At the r²SCAN level, Ca1 Se2 Th1 [#166] shows a transparency bandwidth above the lowest plasmon energy of 0.00 eV, a photon-energy span of the hyperbolic band of 0.27 eV, a C*ab of 11, a lightness L* of 53, an a* (+ red, − green) of 10 and a color coordinate b* of -6.
According to r²SCAN+rVV10, Cl2 I1 K1 [#205] has a formation enthalpy of -1.3 eV per atom.
According to r²SCAN, Au1 Pt1 [#129] has a ρph(300 K) along the most conductive axis of 9.32 uOhm cm, an electrical resistivity anisotropy ratio (max/min) of 1.30, a phonon-limited resistivity at 77 K from the Ziman formula (r2SCAN) of 2.07 uOhm cm, a temperature coefficient of the phonon-limited resistivity at 300 K in r2SCAN of 0.345 % per K, a Drude momentum relaxation time at T = 300 K calculated with r²SCAN of 13.4 fs and an intraband plasma energy at the r2SCAN level of 6.02 eV.
According to r²SCAN, Sr2In [Pnma] has a formation enthalpy of -0.4 eV per atom.
According to HSE06, dolomite-type SrSn(BO3)2 [#148] has a theoretical direct gap Eg^dir of 6.29 eV.
According to r²SCAN+rVV10, F1 O2 Te1 Tl1 [#8] has a crystal density of 6.69 g cm⁻³, a decomposition energy (negative if stable) of 110 meV per atom and an atomization energy per atom of 3.61 eV per atom.
At the r²SCAN+rVV10 level, Al1 Na1 Te2 [#166] shows a volume of 27 Å³ per atom.
At the r²SCAN with independent particles and HSE06's gap level, YCuS2 [Pnma] shows an IPA optical dielectric constant of 6.60, a polarization anisotropy of the absorption onset of 0.09 eV, a photovoltaic efficiency limit for an absorber thickness of 500 nm of 4.8 % and an α at λ = 589 nm of 0.00 per μm.
According to optB86b-vdW, Hf1 I1 Te1 [#2] has a total magnetic moment per atom of 0.0 μB per atom.
According to at 0 K, the Pockels tensor, ordered Cs0.5Na0.5HS [#87] has a max. clamped EO coefficient rij of 0.00 pm/V, a constant-strain n³r normalised by the permittivity along the field for the most favourable direction of 0.00 pm/V and a largest product of refractive index cubed and clamped Pockels coefficient of 0.00 pm/V.
At the r²SCAN+rVV10 level, Na2 O3 Te1 [#14] shows a formation enthalpy of -1.6 eV per atom. Experiment gives it a formation enthalpy of -1003 kJ/mol.
According to r²SCAN, Cl4 Cs2 S1 Zr1 [#123] has a total magnetic moment per atom of 0.0 μB per atom.